Mg8Sn3Ge (magnesium tin germanide) [Pm-3m] / WC (remark: doubtful: it includes the strain energy of another functional's geometry) / energy of mixing from Mg2Ge and Mg2Sn in the Fm-3m structure: 10.85 meV/atom